Simulation summary

IrNi2GeSi2 (space group Pm) by vdW-DF-cx => atomic volume 13 Å^3/atom
TiNbCu3 (space group No. 107), (001) in-plane biaxial strain of +1% by DFT-PBEsol => lattice constant a 3.105 Å, c-axis length 14.25 Å, ρ_calc 8.010 g/cm3, mean nearest-neighbour (NN) spacing 2.563 Å, distance from copper to the closest atom in its first coordination shell 2.509 Å, d_max from Cu to its first coordination shell 3.178 Å
ReO3-type WO3, +2.4% axial strain in the [111] direction by DFT-PBE => strain energy Es 4.783 meV atom⁻¹, σ_uniaxial (tensile > 0) 4.633 GPa
NaCl-type RbBr by DFT-PBEsol => formation energy from the elements -1.9 eV per atom [experiment: formation enthalpy -394.6 kJ/mol (cubic, 298 K)]
TiNbN2 (space group No. 10), (001) in-plane biaxial strain of -0.8% by PET-OMat-S (machine-learned potential) => atomic volume 10 Å^3/atom
La3Mn3Al2C2 (space group P-4m2) by DFT (LDA) => DOS near EF (about ±0.2 eV) 0.846 states/eV per atom, spin polarisation near the Fermi level 10.73 %, maximum atom-resolved spin moment 3.016 Bohr magnetons
Mo3B (space group No. 63) by PET-OMat-S (machine-learned potential) => atomic volume 13 Å^3/atom
Mn3ZnF8 (space group No. 111) by DFT-PBE => maximum atom-resolved spin moment 4.938 Bohr magnetons
SnWTe4 (space group P-6m2) by DFT-r2SCAN (remark: doubtful: it includes the strain energy of another functional's geometry) => formation energy from the elements 0.1 eV per atom
KSc2AgO4 (space group No. 12) by DFT (LDA) (remark: doubtful) => directional harmonic mean hole mass ⟨1/mh*⟩⁻¹ 1.228 m0
rock-salt ZnO, ε_biax = +1.6% in the (001) plane, all other strains zero by rigid-ion Morse (force field) => strain energy Es 5.999 meV atom⁻¹, average of the two in-plane principal stresses (tension taken as positive) 6.274 GPa
GaSbSe3, sheet by DFT-PBEsol => mean nearest-neighbour (NN) spacing 2.638 Å, thickness between the outermost atoms 6.595 Å, lattice constant a 3.795 Å, lattice constant b 6.725 Å, Ga-site bond length averaged over the 6 nearest neighbours 2.687 Å